compound  symmetry  method  result
WGeSi  I4mm  PET-OMat-S (machine-learned potential)  lowest optical phonon at the zone centre (negative if imaginary) 174.1 cm⁻¹
ZnCdSeTe  R3m, no. 160  DFT-PBEsol  density of states within about 0.2 eV of the Fermi level 0.328 states/eV per atom; mean Fermi velocity 5.407 10⁵ m/s